Simulation summary

DFT-r2SCAN predicts that Ru solute atom at the Σ9 (114) symmetric tilt grain boundary about the [1-10] axis in body-centred cubic Mo (0.84 nm² per solute atom) (remark: this method missed its lab check) has a minimum segregation energy over all sites, relative to a substitutional site in bulk Mo (negative if bound) of -1.17 eV.